HSE06 hybrid DFT run on an O vacancy with 2 N in place of 2 O beside it near the interface of amorphous SiO2 on amorphous InGaZnO4 (model 2), 3.2 Å into the amorphous InGaZnO4 from interface 1 (remark: one site in one model; a metastable level; the glass itself may hold the carrier; involves a charge at which two N have bonded as N2 or its anion; a nearby site is lower; a lower state of another sort isn't counted; the defect moves or rebonds away from this site; includes a wider rearrangement of the stack; an unsure charge correction; this method missed its lab check) finished: defect level (+5/+4) above E_V of a-InGaZnO4 = 2.27 eV
r2SCAN meta-GGA run on interstitial Cu near the interface of amorphous Al2O3 on amorphous InGaZnO4, 1.2 Å into the amorphous InGaZnO4 from interface 1, bonded to 4 O at charge +3, bonded to 3 O at charge +1 (remark: one site in one model; the glass itself may hold the carrier) finished: defect level (+2/+1) above E_V of a-InGaZnO4 = 1.12 eV